Computed values

Ag5CuAl4 (Pm), neutral Ag vacancy (site 3 of 5), 40-atom cell by DFT (r2SCAN) → density of states N(E) averaged over approximately EF ± 0.4 eV 0.242 states/eV per atom
ScMn6GaGe5 (P-6m2) by DFT (PBEsol) → density of states N(E) averaged over approximately EF ± 0.4 eV 0.677 states/eV per atom, spin polarisation of the electronic states near the Fermi level 28.42 %, highest spin moment of any atom 1.895 μ_B
HfZrRuRh (F-43m), neutral Hf-on-Zr antisite, 32-atom cell by r2SCAN+SOC → density of states N(E) averaged over approximately EF ± 0.4 eV 0.733 states/eV per atom
W2B3 (Imm2) by DFT (PBEsol) → density of states N(E) averaged over approximately EF ± 0.4 eV 0.268 states/eV per atom